DFT results

| crystal | symmetry | case | functional | remark | defect formation energy [eV] |
|---|---|---|---|---|---|
| PdSb2 | Pa-3 | neutral Sb-on-Pd antisite, 24-atom cell, Pd-rich | PET-OMat-S (machine-learned potential) | - | 1.98 |
| orthorhombic Al$_{6}$NbTi | #65 | neutral niobium vacancy (V$_\text{Nb}$), 32-atom supercell, elemental reference states | PET-OMAD-S (machine-learned potential) | - | 2.53 |
| B20 AlPt | #198 | neutral aluminum-on-platinum antisite defect (Al$_\text{Pt}$), 32-atom host supercell, Al-rich regime | MACE-MPA-0 (machine-learned potential) | - | 0.07 |
| trigonal Al$_{3}$Cu$_{2}$ | #164 | neutral native copper interstitial (Cu$_\text{i}$), 45-atom host supercell, Al-rich regime | PET-OMat-S (machine-learned potential) | - | 0.42 |
| Mg5Ge | R32 | neutral Mg vacancy (next to 2 Ge and 10 Mg), 24-atom cell, Mg-rich | DFT-LDA | doubtful | 0.66 |
| monoclinic V$_{2}$MgO$_{6}$ | #12 | neutral magnesium-on-vanadium antisite defect (Mg$_\text{V}$), 27-atom supercell, elemental reference states | TPSS | doubtful: it includes the strain energy of another functional's geometry | 4.52 |
| trigonal Si$_{2}$CGe | #156 | neutral silicon-on-carbon antisite defect (Si$_\text{C}$), 36-atom supercell, elemental reference states | PET-OMAD-S (machine-learned potential) | - | -0.39 |
| hexagonal BiPd$_{2}$Sb | #187 | neutral antimony vacancy (V$_\text{Sb}$), 32-atom supercell, elemental reference states | PET-OMat-S (machine-learned potential) | - | 1.53 |
| rhombohedral PtTe | #166 | neutral tellurium vacancy (V$_\text{Te}$), 28-atom host supercell, Te-rich regime | GGA-PBE | doubtful: it includes the strain energy of another functional's geometry | 1.88 |
| monoclinic TaSbO$_{5}$ | #6 | neutral oxygen vacancy (V$_\text{O}$) (next to 2 Sb and 1 Ta), 28-atom supercell, elemental reference states | DFT-LDA | - | 4.02 |
| AlB3P2As2 | R3m | neutral Al vacancy, 32-atom cell, from the pure elements | DFT-LDA | - | 1.47 |
| L12 SnPd$_{3}$ | - | neutral native tin interstitial (Sn$_\text{i}$), 32-atom host supercell, Pd-rich regime | GGA-PBE | - | 6.35 |
| trigonal Al$_{2}$NP | #156 | neutral oxygen in an interstitial position (O$_\text{i}$), biaxial ε$_{∥}$ = -2%, (0001) plane in the ordered lattice's basis, cell size 36 atoms, μ$_{i}$ at pure-element values | r²SCAN | doubtful: it includes the strain energy of another functional's geometry | -2.09 |
| monoclinic InSc$_{2}$Y$_{2}$N$_{5}$ | #8 | neutral indium-on-scandium antisite defect (In$_\text{Sc}$) (site 2 of 2), 30-atom supercell, elemental reference states | PET-MAD-S 1.6 (machine-learned potential) | - | 4.29 |
| orthorhombic Al$_{2}$CuAg$_{2}$ | #71 | neutral copper-on-aluminum antisite defect (Cu$_\text{Al}$), 35-atom supercell, elemental reference states | PET-OMat-S (machine-learned potential) | - | 0.12 |
| trigonal Na$_{2}$SeO$_{3}$ | #150 | neutral sodium vacancy (V$_\text{Na}$) (site 2 of 3), 36-atom supercell, elemental reference states | vdW-DF-C09 | doubtful: it includes the strain energy of another functional's geometry | 4.58 |
| LaTh3Zn2 | Fmm2 | neutral La vacancy, 24-atom cell, from the pure elements | AM05 | doubtful: it includes the strain energy of another functional's geometry | 2.76 |
| rhombohedral ordered In$_{1.5}$Ga$_{0.5}$O$_{3}$ | #146 | neutral gallium vacancy (V$_\text{Ga}$), 40-atom supercell, elemental reference states | WC | doubtful: it includes the strain energy of another functional's geometry | 9.68 |
| MoW$_{2}$S$_{6}$ | - | neutral tungsten vacancy (V$_\text{W}$) (site 2 of 2) in a sheet, 27-atom supercell, elemental reference states | PET-OMat-S (machine-learned potential) | - | 6.07 |
| orthorhombic ordered Sn$_{0.5}$Ge$_{0.5}$Se | #26 | neutral germanium-on-tin antisite defect (Ge$_\text{Sn}$), 32-atom supercell, elemental reference states | SevenNet-0 (machine-learned potential) | doubtful: it includes the strain energy of another functional's geometry | 0.45 |
| cubic Ag$_{2}$Na | #227 | neutral sodium vacancy (V$_\text{Na}$), 24-atom host supercell, Ag-rich regime | PET-OMat-S (machine-learned potential) | - | 0.60 |
| Ge2BiSbTe5 | Cm | neutral F interstitial, 36-atom cell, from the pure elements | SevenNet-0 (machine-learned potential) | - | -1.91 |
| monoclinic AlGaInN$_{3}$ | #8 | neutral nitrogen vacancy (V$_\text{N}$) (next to 1 Al, 1 Ga and 2 In), 36-atom supercell, elemental reference states | PET-OMat-S (machine-learned potential) | - | 1.78 |
| cubic ordered Mg$_{0.25}$Zn$_{0.75}$O | #221 | neutral magnesium-on-zinc antisite defect (Mg$_\text{Zn}$), 32-atom supercell, elemental reference states | GGA-PBEsol | - | -2.90 |